First-principles data

Formula & Symmetry & System & Method & Remark & Surface energy γ [J/m²] \\
\hline
rubidium hafnium chloride (Rb₂HfCl₆) & R3̄ & (0001) face, thickness t = 11.6 Å & PBEsol & - & 0.06 \\
BaInPt₂ & P6₃/mmc & (101̄0) face, thickness t = 8.0 Å & r2SCAN & - & 1.20 \\
In5Te2SeS2 & R-3m & (11-20) surface, 6.2 Å film & r2SCAN & - & 0.26 \\
MoRh4Pt4 & I4/mmm & (100) surface, 8.2 Å film & MS-B86bl & doubtful: it includes the strain energy of another functional's geometry & 2.60 \\
MgSc₄Y₅ & P4/mmm & (101) face, thickness t = 10.2 Å & LDA & doubtful: it includes the strain energy of another functional's geometry & 1.24 \\
RhS₂Te & R3̄m & (112̄0) face, thickness t = 5.3 Å & PBEsol & - & 0.76 \\
Ge₂NiRuTi₂ & Pmn2₁ & (100) face, thickness t = 11.4 Å & PBEsol & - & 2.31 \\
CuGaMn & P6̄2m & (101̄0) face, thickness t = 14.1 Å & vdW-DF-cx & doubtful: it includes the strain energy of another functional's geometry & 1.95 \\